- Al4Ca (space group I4/mmm), rearranged defect originating from C_Al, starting from the Al site at Wyckoff position 4d: PBEsol (remark: not checked against measurements; a host atom left its site as it relaxed; may depend on the cell's size) formation energy above that of the most favorable C site, at the Al-rich extreme where the formation energy of a native defect falls to zero 0.73 eV, formation energy above that of the most favorable C site, at the Ca-rich extreme where the formation energy of a native defect falls to zero 0.45 eV, formation energy above that of the most favorable C site, for chemical potentials at the middle of their allowed range 0.45 eV
- YSi (space group Cmcm), C–vacancy complex (C_i–V_Y), in a hole beside the vacant site: r2SCAN (remark: not checked against measurements; probably only metastable against splitting into two defects) formation energy above that of the most favorable C site, at the Y-rich extreme where the formation energy of a native defect falls to zero 5.46 eV, formation energy above that of the most favorable C site, at the Si-rich extreme where the formation energy of a native defect falls to zero 1.10 eV, formation energy above that of the most favorable C site, for chemical potentials at the middle of their allowed range 2.85 eV
- Al2Lu (space group Fd-3m), C–vacancy complex (C_i–V_Lu): PBEsol (remark: not checked against measurements; a host atom left its site as it relaxed) formation energy above that of the most favorable C site, at the Al-rich extreme where the formation energy of a native defect falls to zero 0.67 eV, formation energy above that of the most favorable C site, at the Lu-rich extreme where the formation energy of a native defect falls to zero 2.71 eV, formation energy above that of the most favorable C site, for chemical potentials at the middle of their allowed range 1.69 eV
- PdSi (space group Pnma), C interstitial defect (C_i): PBEsol (remark: not checked against measurements; a lower pair with a displaced host atom isn't counted) formation energy above that of the most favorable C site, at the Pd-rich extreme where the formation energy of a native defect falls to zero 0.05 eV